compound	symmetry	system	functional	remark	result	experiment
LuFCl2	No. 15	-	GGA-PBEsol	-	D_calc 5.763 g cm⁻³; average nearest-neighbor distance ⟨d_NN⟩ 2.418 Å; length of lattice vector a 8.635 Å; unit-cell parameter b 5.672 Å; unit-cell parameter c 6.609 Å; interaxial angle β in the conventional cell 109.4 degrees	-
KAuC2 (potassium gold carbide)	No. 131	-1.2% equibiaxial strain in (001)	r²SCAN	-	lowest ω_opt(Γ) (< 0 if imaginary) 25.34 cm-1; average high-frequency dielectric constant 4.088; orientationally averaged refractive index in the long-wavelength limit 2.022; signed birefringence (n_ε − n_ω) -0.416	-
Y6AlGaSe4 (yttrium aluminum gallium selenide)	No. 12	+0.5% equibiaxial strain in (001)	GGA-PBEsol	-	density of states within about 0.4 eV of the Fermi energy 0.281 states/eV per atom; strain energy E_s 0.426 meV atom⁻¹; half-trace of the in-plane stress tensor (compression negative) 0.524 GPa	-
Zr2VSi2Ge	Cmmm	-	r²SCAN+rVV10	-	mean atomic volume 16.5 A^3/atom	-
ScTaB4	Immm	-	HSE	-	heat of formation -0.99 eV atom⁻¹	-
MgY2Al7	P-4m2	-	PET-OMat-S (machine-learned potential)	-	heat of formation -0.25 eV atom⁻¹	-
MgInBi	F-43m	-	HSEsol	doubtful: the gap is so narrow that the bands may be crossed or inverted	computed band-gap energy 0.03 eV	-
magnesium indium selenide	No. 121	-0.8% equibiaxial strain in (110)	HISS	-	computed E_g^dir 2.412 eV; strain energy E_s 0.860 meV atom⁻¹; half-trace of the in-plane stress tensor (compression negative) -0.610 GPa	-
In4AsPSb2	I-4	+1% uniaxial strain along [001]	GGA-PBEsol	-	mean atomic volume 30.5 A^3/atom	-
niobium nitride	No. 221	-	r²SCAN	-	length of lattice vector a 4.243 Å; D_calc 6.972 g cm⁻³; average nearest-neighbor distance ⟨d_NN⟩ 2.122 Å; average distance between Nb and its 4 nearest neighbours 2.122 Å	NbN (B1 (NaCl), Fm-3m): density 8.43 g/cm³
BaSr2S3	P-3m1	-	r²SCAN-L	-	mean atomic volume 29.0 A^3/atom	-
Sn3GeO4	No. 6	-	rVV10	-	computed band-gap energy 1.42 eV	-
SrPdCl6	R-3	-	r²SCAN	doubtful	hole effective mass m_h* harmonically averaged over directions 2.687 m₀	-
In6As5N	No. 157	-0.5% equibiaxial strain in (10-10)	r²SCAN	without LO-TO splitting	highest Γ-point phonon frequency 488 cm-1	-
NbOClBr2	No. 5	uniaxially strained by -2.4% along [100], zero transverse strain	r²SCAN+D3(BJ)	-	strain energy E_s 1.166 meV atom⁻¹; tension-positive uniaxial stress -0.649 GPa	-
InAlGa2Se6 (indium aluminum gallium selenide)	No. 8	-	GGA-PBEsol	-	CBM effective mass 0.16 m₀	-
BaSr3S4 (barium strontium sulfide)	No. 65	-	optB88-vdW	-	heat of formation -2.43 eV atom⁻¹	-
Y2ZrO3	I4/mmm	-	HSE	-	C44 13.55 GPa; Poisson's ratio from the Hill-averaged bulk and shear moduli 0.371; aggregate compressional wave velocity V_P 5.810 km/s; polycrystalline transverse sound velocity 2.631 km/s; Debye temperature from elastic constants 374.3 K	-
HfTiS4 (hafnium titanium sulfide)	No. 10	-	rVV10	-	frequency of the highest optical mode at Γ in the computed cell 341.7 cm-1	-
NbPt6Ga	P4/mmm	-	r²SCAN	-	density of states within about 0.2 eV of the Fermi energy 0.275 states/eV per atom	-
K4SeSO6	P3m1	-	SevenNet-0 (machine-learned potential)	-	mean atomic volume 19.6 A^3/atom	-
In3Ga5Se5S3	No. 156	+1.5% equibiaxial strain in (0001)	B1WC	-	computed E_g^dir 1.264 eV	-
potassium aurate	No. 12	-	GGA-PBEsol	-	polycrystalline transverse sound velocity 1.661 km/s; Debye temperature from elastic constants 218.1 K	-
SnPtTe4 (tin platinum telluride)	No. 74	-	DFT-LDA	-	density of states within about 0.4 eV of the Fermi energy 0.490 states/eV per atom	-